r²SCAN+rVV10 on rescaled r²SCAN geometries predicts that S bound to the Al vacancy in Al3Nb (I4/mmm) (the lowest of the inequivalent Al sites, S next to 4 Nb and 8 Al) (remark: not checked against measurements) has an interstitial S–vacancy binding energy without zero-point correction (positive = attractive) of 4.58 eV and an Eb(S–vacancy) for interstitial S (positive = bound, incl. r²SCAN ZPE) of 4.62 eV.